First-principles data

zinc-blende Si0.5Ge0.5 [F-43m], Ga–H defect pair (Ga_Si–H_i), an ordered alloy, charge 0, atom: Ga with 1 H at 1.70 Å and 3 Ge at 2.39 to 2.41 Å, part of the defect | PBEsol ΔSCF on r²SCAN geometries (remark: such values missed their lab check, which had only other elements; one k-point can split like atoms by about 0.3 eV) | core-level Ga 2p binding-energy shift (relative to Ga on Si's site at charge -1) 0.76 eV
H2O adsorbed on H-terminated Ge(110), with one H on each top Ge atom, molecular adsorbate, areal density 0.74 nm⁻² | RPBE-D3//r²SCAN+rVV10 (remark: not checked against measurements) | adsorption energy (negative if bound) -0.13 eV
polar orthorhombic (Pca2_1) Hf0.5Zr0.5O2, V on 12.5% of cation sites, compensating cation vacancies on 3.12% of cation sites, cell and ions relaxed to zero stress, single Zr14Hf13V4O64 SQS cell | HSE06 (remark: not checked against measurements; the polar phase is strongly distorted) | mean optical permittivity 4.63
a shorted capacitor of polar (Pca21) Hf0.5Zr0.5O2 (001) between W(110) electrodes, 8 cation planes thick, ordered alloy, bcc W strained to fit the film, abrupt single-domain model, polarization counted from cubic fluorite, with W in place of all the outermost cations and 1 O added for each outermost cation at its top interface, polarized toward the top interface, at the interface that the polarization points toward | r²SCAN+rVV10 (remark: not checked against measurements) | distance from the film's outermost cations to the electrode's first plane 2.67 Å | buckling of the electrode's first plane 0.26 Å | Bader charge of the nearer half of the electrode 6.15 e/nm² | mean Bader charge of the film's outermost O -1.07 e | greatest height of the film's O beyond its outermost cations 1.46 Å
C at the coincidence-site interface joining Ir(111) to TiN(001), 1 solute per 1.02 nm², 16:11 surface unit cell match, twist angle 4.3°, TiN strain 3.6% and 0.3% | RPBE (remark: the same calculation in r2SCAN missed its lab check; an idealized interface, with no sites tried inside the TiN) | Rice-Wang change in the work of separation per solute atom (negative if embrittling) (solute on the Ir fracture surface) -0.04 eV
vacant N site near the interface of SiO2 on Si3N4, at a depth of 3.1 Å in amorphous Si3N4 from interface 1, 3-fold coordinated by Si | HISS (remark: one site in one model; a nearby site is lower; a lower state of another sort isn't counted; the same calculation in HSE06 missed its lab check) | effective correlation energy U (charge -1) 1.17 eV
gaseous Si(NMe2)2(OiPr)2 | PBE0-D3(BJ) | Si-N distance (centre to ligand) 1.702 Å | Si-O distance (centre to ligand) 1.644 Å | intrinsic atomic orbital charge on the central Si 1.63 e | Bader charge on the central Si 3.21 e
bare (111)-oriented gold surface, ordered monolayer of the phosphonic acid C10H6F17O3P (R-PO(OH)2 → RPO3H* + ½ H2, R = 1H,1H,2H,2H-perfluorodecyl), molecular coverage 2.29 nm⁻², 1 per periodic cell | r²SCAN+rVV10 on rev-vdW-DF2 geometries (remark: not checked against measurements; without the herringbone reconstruction) | reaction energy per molecule (from the uncoated surface and the gas, negative if favourable) -1.29 eV | work function of the uncoated surface 5.29 eV
an O vacancy in amorphous In-Ga oxide (In:Ga = 1:1), mean over 10 sites with 1 In + 2 Ga around the O site, Fermi level at the conduction band minimum, against ½O2 | HSE06 (remark: a learned potential made the glass; not checked against measurements; some of its traps are shallow in r2SCAN, and may ionise in a larger cell) | formation energy (charge 0) 3.59 eV
gas-phase dissociation SiH3(NHMe) → SiH3 + NHMe | PBE0-D3(BJ)//ωB97X-D3(BJ) (remark: not checked against measurements) | bond dissociation energy at 0 K 3.87 eV
gas-phase reaction Ru(hfac)2 + H2O → Ru(OH)(hfac) + Hhfac, hfac: hexafluoroacetylacetonato | r²SCAN-D4//PBE0-D3(BJ) (remark: not checked against measurements; a ground state's spin is unsure) | reaction enthalpy at 298 K 175.1 kJ/mol
single Cu adatom on Pb-substituted Co(0001) (Pb in 1/4 of the top layer) | RPBE (remark: the same calculation in r2SCAN+rVV10 missed its lab check on metal adatoms; the added element's arrangement is assumed) | adsorption energy from the free atom (negative if bound) -2.387 eV
anatase TiO2 with 1 Y for Ti and 1 Cl for O in 8 formula units, lowest arrangement found, stress-free, space group Cm, the ideal anatase cell's axes a ≤ b | r²SCAN+rVV10 (remark: not checked against measurements; functionals give different space groups; the cell is polar, so this may be a frozen ferroelectric's response; includes local shifts around the defects) | ionic polarization from formal charges 7.2 μC/cm²
Na atom added to borophosphosilicate glass (3 B : 2 P : 14 Si), charge state q = +1, arithmetic mean over cells | HSE06 on r²SCAN geometries (remark: not checked against measurements; the glass is a bond-switching model) | barrier to migrate 10 Å from its lowest site 1.31 eV
gas-phase reaction SbH2(OH) → SbH + H2O | transition-state theory on ωB97M(2)//PBE0-D3(BJ) (remark: not checked against measurements; the products need a change of spin) | log10 of the high-pressure rate constant in s⁻¹ (200 °C) -9.4 | log10 of the high-pressure rate constant in s⁻¹ (300 °C) -5.4 | log10 of the high-pressure rate constant in s⁻¹ (400 °C) -2.6
H loss from adsorbed (CH3)3CNH2 to give (CH3)3CNH* and H* on β-Mo2N(001) with Mo/N termination | RPBE//rev-vdW-DF2 | activation barrier from the adsorbed reactant 1.24 eV | energy of the transition state relative to the gas-phase reactant 0.78 eV